First-principles data

Q: What does r2SCAN give for CaBi2S2O2 (space group Cm) (remark: doubtful: the cell and its end members may not have kept one structure)?
A: The energy of mixing from CaBi2O4 and CaBi2S4 in the C2/m structure is 123.0 meV/atom.